compound & method & nearest-neighbor Re distance at the lowest-energy site [Å] & elevation above the unadsorbed surface's outermost atom at the energetically lowest site [Å] & Bader charge at the lowest-energy site [e] & magnitude of the Hirshfeld atomic spin population N↑ − N↓ of the adatom at the minimum-energy site [μ_B] \\
\hline
F adatom on Re(0001) & r2SCAN+rVV10 & 2.21 & 1.49 & -0.70 & 0.00 \\